Computed values

r2SCAN+U gives NaCdMoF6 (P321) an E_form of -2.8 eV/atom. r2SCAN+rVV10 gives Fe₂Se₂Cl₁₅ (P1̄) an E_form of -0.7 eV/atom. DFT-PBEsol gives Na2Ca3Sb4 (P21/c) an E_form of -0.7 eV/atom. r2SCAN+rVV10 predicts that NiSe3I2 (P-1) has an E_form of 0.0 eV/atom. r2SCAN+U+rVV10 predicts that NiVOF₅ (P1̄) has an E_form of -2.5 eV/atom. r2SCAN+rVV10 predicts that NiGeTe (Pca2₁) has an E_form of -0.2 eV/atom. DFT-r2SCAN predicts that GdYb₄O₅ (I4/m) has an E_form of -3.1 eV/atom. DFT-PBE gives SrMo₂P₂ (I4/mmm) an E_form of -0.6 eV/atom. DFT-PBE predicts that Nb₇S₁₂ (Pm) has an E_form of -1.1 eV/atom. DFT-r2SCAN predicts that Zr6Be7B16 (R-3m) has an E_form of -0.6 eV/atom. DFT-r2SCAN gives Mn₂CoSn (F4̄3m) an E_form of 0.0 eV/atom. DFT-r2SCAN predicts that SrLa₄Ge₃ (P6̄c2) has an E_form of -0.8 eV/atom. DFT-r2SCAN gives SrNi₂GeP (P4/nmm) an E_form of -0.7 eV/atom. r2SCAN+rVV10 gives WO₂Cl₂ (Pnma) an E_form of -1.8 eV/atom. Experimentally, WO2Cl2 (Immm) has a formation enthalpy of -780.3 kJ/mol (298.15 K). DFT-r2SCAN gives In₂AlN₃ (Cmc2₁) an E_form of -0.6 eV/atom. r2SCAN+rVV10 gives TcSBr (F4̄3m) (ISPIN = 1) an E_form of -0.6 eV/atom.